Simulation summary

ordered Rb₀.₅K₀.₅P₃ (P4/nbm) by GGA-PBEsol -> energy relative to the I422 ordering -2.569 meV/atom
CaSrB₄C₄ (P4/nbm) by HSE12 (remark: doubtful: it includes the strain energy of another functional's geometry) -> energy relative to the I422 ordering -11.01 meV/atom
Al₂InTlPo₄ (P4/nbm) by rSCAN (remark: doubtful: it includes the strain energy of another functional's geometry) -> energy relative to the I422 ordering 0.242 meV/atom